Computed values

[HISS] O vacancy with added H and F near the a-Al2O3/a-InGaZnO4 interface, a-Al2O3 side of interface 1, d = 0.6 Å (remark: one site in one model; shallow levels aren't counted): stable charge across the gap of amorphous InGaZnO4 = 2 e
[DFT-r2SCAN] Ge replacing Ga near the amorphous SiO2/amorphous InGaZnO4 interface (structural model 2), a-InGaZnO4 side of interface 1, d = 4.1 Å (remark: one site in one model; shallow levels aren't counted): stable charge across the gap of amorphous InGaZnO4 = 1 e